ZnHfN2 [P3m1] by r2SCAN -> shear modulus 94 GPa, Young's modulus 243 GPa
BiGaTe2 [R3m] by r2SCAN -> computed least direct gap 0.99 eV, computed band gap with spin-orbit coupling 0.00 eV
Sc2GaTe [Cmcm] by r2SCAN -> shear modulus 43 GPa, Young's modulus 107 GPa
Hg12Be3Se15S [P1], spin polarisation off by r²SCAN+rVV10 -> computed least direct gap 0.16 eV
UWC2 [Pnma] by r²SCAN+rVV10 -> shear modulus 159 GPa, Young's modulus 398 GPa
ZnAlPS [R3m], Be_Al defect by derived from HSE06, and from the study of a defect (r²SCAN, against HSE06's band edges) -> distance of the dopant's acceptor level from the nearer band edge 0.19 eV
Zr9S2 [I41/amd] by r2SCAN -> density 6.35 g/cm³, energy above competing phases -6 meV/atom, cohesive energy 5.88 eV/atom, states at Fermi level 0.93 per eV per atom
NaY2NS2 [P-3m1] by r2SCAN -> volume 19.4 Å³ per atom
Ag2SnSe2S [Cmc21] by HSE06 with spin-orbit coupling where it matters, at 300 K -> density-of-states mass of the holes in HSE06 2.16 mₑ
Ba16SbO15 [Fmmm] by r²SCAN0 -> density 5.91 g/cm³, energy above competing phases 141 meV/atom
Zn(C4H6N2)(HPO3) [P212121] by r²SCAN+rVV10 -> net magnetic moment 0.00 μB per atom
BiIn7Si8O28 [C2] by r²SCANh -> net magnetic moment 0.00 μB per atom
Sc2Nb3Si3 [Cmcm] by r2SCAN -> computed band gap 0.00 eV
BaSrGdBiO6 [P-1] by r2SCAN -> bulk modulus 125 GPa
beta-copper thiocyanate [P63mc] by r2SCAN -> formation energy 0.14 eV per atom
NaTiSi2O6 pyroxene [C2/c] by r2SCAN -> shear modulus 62 GPa, Young's modulus 156 GPa
NaMgBO3 [C2/m] by r2SCAN -> formation energy -2.62 eV per atom
Mg6AgIn3 [P21/m] by r2SCAN -> bulk modulus 48 GPa
pilsenite (Bi4Te3), (10-14) facet by RPBE -> adsorption energy of CO by RPBE 0.00 eV
Ta18AgGe11 [C2] by r2SCAN -> density 13.91 g/cm³, energy above competing phases 116 meV/atom, cohesive energy 6.58 eV/atom, states at Fermi level 0.48 per eV per atom
InAl3N4 [Cm] by r2SCAN -> density 4.50 g/cm³, energy above competing phases 85 meV/atom, cohesive energy 5.20 eV/atom
YHf2B6(11-21) surface [P6/mmm] by r2SCAN -> surface energy 2.60 J/m²
Sb4Te5S [Cm] by r²SCAN+rVV10 -> volume 31.6 Å³ per atom
La3Pt4Al7 [C2/m] by r²SCAN+rVV10 -> density 8.44 g/cm³, energy above competing phases 46 meV/atom, cohesive energy 5.52 eV/atom, states at Fermi level 0.48 per eV per atom
CuMgInTe3 [Cm] by HSE06 with spin-orbit coupling where it matters, averaged at 300 K, over all directions -> mean hole mass in HSE06 0.48 mₑ
Pt3Ge2(111) surface [Cmcm] by r2SCAN -> work function 5.04 eV
Li2(BF4)F [I41/amd] by TASK -> computed excess of the least direct gap over the band gap in TASK 0.06 eV
NaSn2Te3 [Pnma] by r²SCAN+rVV10 -> formation energy -0.48 eV per atom
OsSbSe [P21/c] by r2SCAN -> bulk modulus 146 GPa
Ca4Ti4O11 [P1] by r²SCAN+U -> volume 11.9 Å³ per atom
silicon dicarbodiimide [Pn-3m] by r²SCAN+rVV10 -> formation energy -0.21 eV per atom
Mn2VO5 [Pnma], (001) surface by r²SCAN+rVV10 -> surface energy 0.90 J/m²